{"formula": "glassy InGaZnO4", "case": "O atom (bonded to 2 In and 2 Zn; 2.89 Å from the defect) at interstitial H (charge -1; as H on metal; nearest metals Zn at 1.8 Å, In at 1.8 Å, In at 2.6 Å, In at 3.2 Å and Ga at 3.3 Å)", "xc": "LAK on r2SCAN geometries", "remark": "such values missed their lab check; a learned potential made the glass; usually not the lowest form at this charge; includes a lasting rearrangement of the glass; the sign means little, as η is near 1", "quadrupole coupling C_Q of ¹⁷O [MHz]": 3.19}